Simulation summary

Crystal, Symmetry, Case, Functional, Total energy per atom referenced to zero strain [meV per atom], "Average in-plane normal stress (+ tensile, − compressive) [GPa]"
Ti₄Zr₂GeAs₂, Amm2, "+3% biaxial strain in the (001) plane, other dimensions held", DFT-PBEsol, 24.88, 8.013